Computed values

a search for surface states (r²SCAN) gives Ca3CdO4 (space group Cmmm) (face: (0 2 1)) a calculated part of the gap that surface states fill of 0.42 eV, a calculated reach of filled surface states into the gap of 0.17 eV and a calculated reach of empty surface states into the gap of 0.24 eV.

r2SCAN meta-GGA predicts that Ti3W4C7 (space group P63/mmc) has a bulk modulus of 341 GPa.

r²SCAN+rVV10 gives nordenskiöldine (CaSn(BO3)2) an energy of formation of -2.68 eV per atom.

r2SCAN meta-GGA predicts that Ba2ZnAlF9 (space group Pnma) has a volume of 13.9 Å³ per atom.

r2SCAN meta-GGA gives CaPt2Al (space group Cmcm) an energy of formation of -0.99 eV per atom.

r2SCAN meta-GGA gives YHf2N3 (space group P-3m1) a shear modulus of 170 GPa and a Young's modulus of 412 GPa.

r2SCAN meta-GGA predicts that Ca2PbZrO6 (space group P21/c) has a shear modulus of 76 GPa and a Young's modulus of 194 GPa.

r²SCAN+rVV10, with faces that a learned potential relaxed and DFT didn't gives Cu6Sn4Si6P12S (space group I-43m) a formation energy of a 5 nm particle, from slabs that a learned potential relaxed and DFT didn't of -0.055 eV per atom.

r2SCAN meta-GGA predicts that CaPdAl6 (space group P4/mmm) has a shear modulus of 42 GPa and a Young's modulus of 108 GPa.

r²SCANh predicts that Mg16TcAs7N24 (space group Pm) has a calculated band gap of 1.23 eV.

r²SCAN+rVV10 gives BaSn2P2 (space group R-3m) a shear modulus of 35 GPa and a Young's modulus of 84 GPa.

r²SCAN+rVV10 gives Ba5Ru2O9I2 (space group P63mc) a density of 5.48 g/cm³, an energy above competing phases of 30 meV/atom and a cohesive energy of 5.24 eV/atom.

r²SCAN+rVV10 predicts that Ga2GeTe2 (space group P-3m1) has an energy of formation of -0.33 eV per atom.

HSE06 hybrid DFT gives Ba7LaTa15TcO48 (space group P3) a calculated band gap of 3.78 eV.

the study of a defect (r²SCAN+rVV10, against HSE06's band edges, with one trapped carrier's self-interaction removed) gives a B_Si center in SiS2 (space group Ibam) a dopant's formation energy in mid-gap of 0.62 eV.

r2SCAN meta-GGA gives Ra3Pb6Te2Se7 (space group P-31m) an electronic permittivity by r2SCAN of 10.12.

r2SCAN meta-GGA predicts that LuTi5Pt5AuGe6 (space group Pmm2) has a density of 10.25 g/cm³, an energy above competing phases of 40 meV/atom and a cohesive energy of 5.51 eV/atom.

r2SCAN meta-GGA predicts that the (20-21) SrNi2In3 surface (space group P6/mmm) (no spin) has a surface energy of 0.89 J/m².

r2SCAN meta-GGA gives the (110) MoZn12 surface (space group Im-3) a work function of 4.06 eV.

HSE06 hybrid DFT predicts that perovskite ThTaN3 has an energy of formation of -1.33 eV per atom.

r2SCAN meta-GGA predicts that Co24OsPt23 (space group Cm) has a density of 15.79 g/cm³, an energy above competing phases of 26 meV/atom, a cohesive energy of 5.36 eV/atom and a states at Fermi level of 0.60 per eV per atom.

r²SCAN+U+rVV10 predicts that NaNi2AlO6 (space group P1) has an energy of formation of -1.59 eV per atom.

HSE06 with spin-orbit coupling where it matters, over all directions predicts that PoO(TeO3) (space group Pnma) has a mean electron mass of 0.64 electron masses.

r2SCAN meta-GGA gives a dilute Cu solute in ScMnB4 (space group Pbam) a heat of solution of Cu of 0.57 eV, a heat of solution of Cu at saturation of 0.57 eV, a change of volume by one atom of Cu of 1.3 Å³ and an excess of the heat at saturation over that from the element of 0.00 eV.